Calculated properties

Calculations on CsRbBeCl4 [P21/m] with HSE yield a calculated VBM–CBM gap of 6.98 eV. With HSE, we obtain for triclinic KSbSe$_{2}$ [P-1, #2] a calculated VBM–CBM gap of 2.09 eV. Calculations on tetragonal CaAg$_{2}$GeS$_{4}$ [I-42m, #121] with HSE yield a calculated VBM–CBM gap of 1.03 eV. With r²SCAN, we obtain for rhombohedral SrY$_{3}$Al$_{8}$ [R3m, #160] a calculated VBM–CBM gap of 0.00 eV.